DFT results

| Crystal | Case | Method | Remark | Isotropic part of the ²⁹Si hyperfine tensor [MHz] | ²⁹Si anisotropic HFCC A_aniso (A∥ = A_iso + 2A_aniso) [MHz] |
|---|---|---|---|---|---|
| silicon | Fe–Ga complex (Fe_i–Ga_Si), charge +1, spin 2, about Cs symmetry, nucleus: Si with 4 Si at 2.35 to 2.42 Å and 1 Fe at 2.46 Å, 2.46 Å from the atom with the most spin, mean of 2 alike | HSE06 | the isotropic part lacks core polarization | 2.78 | 1.07 |